Simulation summary

Formula; System; Method; Remark; Al 2p3/2 core-level binding energy (CLBE, from the surface's pre-adsorption vacuum level, aligned to one measured peak) [eV]
amorphous Al2O3 surface with F at an areal density of 7.2 atoms/nm²; "surface Al atom (bonded to F and 3 O, and to O of the adsorbate; 1.5 Å below the adsorbate-free surface's top heavy atom) beside intact adsorbed acetylacetone (enol), coverage = 0.90/nm2"; HSE06 ΔSCF on r2SCAN+rVV10 geometries; "its lab check passed, but had no case like this; one small patch, and a learned potential made the glass; the surface is metastable, as it has a lower form; its calibration, in a metal, may not carry over"; 81.71